compound & symmetry & method & result & expt. \\
\hline
GeSe (germanium selenide) & Cmcm & r2SCAN+D4 & density ρ 4.74 g/cm³; decomposition energy ΔE$_d$ (compound minus competing phases) 21 meV per atom; total DOS at the Fermi energy 0.07 per eV per atom & GeSe (Pnma): density = 5.6 g/cm³ \\
Te2SeO7 & Pmn21 & r2SCAN+D4 & density ρ 4.86 g/cm³; decomposition energy ΔE$_d$ (compound minus competing phases) 32 meV per atom & density = 4.82 g/cm³ (directly measured density, not X-ray) \\
montroydite (mercuric oxide) & Pnma & r2SCAN+U & density ρ 10.74 g/cm³ & density = 11.14 g/cm³ (293 K, red form) \\
SnCs$_4$O$_4$ & P$\bar{4}$3n & r²SCAN & density ρ 5.24 g/cm³; decomposition energy ΔE$_d$ (compound minus competing phases) 31 meV per atom; atomisation energy per atom 3.52 eV/atom & - \\
Ru2Ir & Cmcm & GGA-PBEsol & density ρ 16.08 g/cm³; total DOS at the Fermi energy 0.89 per eV per atom & - \\
NiZr(BO3)2 & R-3 & r2SCAN+U & density ρ 4.55 g/cm³; decomposition energy ΔE$_d$ (compound minus competing phases) 13 meV per atom & - \\
SnPtS$_3$ & R$\bar{3}$ & r2SCAN+rVV10 & density ρ 6.13 g/cm³; decomposition energy ΔE$_d$ (compound minus competing phases) 213 meV per atom; atomisation energy per atom 4.09 eV/atom & - \\
Sn$_9$Ga$_4$Ru$_8$ & C2/c & r²SCAN & density ρ 9.68 g/cm³; decomposition energy ΔE$_d$ (compound minus competing phases) 20 meV per atom; atomisation energy per atom 4.55 eV/atom & - \\
Sb$_8$O$_8$BrCl$_3$F$_4$ & P1 & r2SCAN+rVV10 & density ρ 4.92 g/cm³; decomposition energy ΔE$_d$ (compound minus competing phases) 28 meV per atom; atomisation energy per atom 3.85 eV/atom & - \\
SnCuTi & P6$_3$mc & r2SCAN+rVV10 & density ρ 7.69 g/cm³; decomposition energy ΔE$_d$ (compound minus competing phases) 9 meV per atom; atomisation energy per atom 4.44 eV/atom; total DOS at the Fermi energy 0.40 per eV per atom & - \\
ordered W$_{0.5}$Mo$_{0.5}$O$_3$ & Pc & r2SCAN+U & density ρ 5.79 g/cm³; decomposition energy ΔE$_d$ (compound minus competing phases) 20 meV per atom & - \\
ordered CuBSe$_{1.5}$S$_{0.5}$ & C2 & r²SCAN & density ρ 5.37 g/cm³; decomposition energy ΔE$_d$ (compound minus competing phases) 43 meV per atom; atomisation energy per atom 4.08 eV/atom & - \\